First-principles data

When LaPo [Fm-3m, cubic] is calculated with r²SCAN, the average volume per atom is 36.7 Å^3/atom.

We ran GGA-PBEsol on Ba3FeTaNbO9 [P3m1, trigonal] and found that its average volume per atom is 13.4 Å^3/atom.

We ran PET-OMAD-S (machine-learned potential) on Y6PbGe3Si4 [P1, triclinic] and found that its average volume per atom is 21.5 Å^3/atom.

We ran HSE on YSi [P2_1/m, monoclinic] and found that its average volume per atom is 21.5 Å^3/atom.